Computed values

We ran r²SCAN+rVV10 on a bilayer of WSiGeN4 (N-Ge-N-W-N-Si-N from the bottom) on MoSi2N4 midway between AbBcBbA BaAcAaB and AbBcBbA CbBaBbC stacking (sites lettered from the bottom, anions in capitals, strained to a common lattice) (remark: not checked against measurements) and found that its relative stacking energy, referenced to AbBcBbA BaAcAaB is 33.84 meV per unit cell, its interlayer distance between facing atomic planes is 3.020 Å and its out-of-plane potential difference (top minus bottom, in vacuum) is 563.0 mV.
We ran LDA on a bilayer of WSiGeN4 (N-Si-N-W-N-Ge-N from the bottom) on WSi2N4 midway between AbBcBbA BaAcAaB and AbBcBbA CbBaBbC stacking (stacking notation starts at the bottom, capitals mark anions, common in-plane lattice imposed on the layers) (remark: not checked against measurements) and found that its relative stacking energy, referenced to AbBcBbA BaAcAaB is 36.73 meV per unit cell, its interlayer distance between facing atomic planes is 3.113 Å and its out-of-plane potential difference (top minus bottom, in vacuum) is -538.1 mV.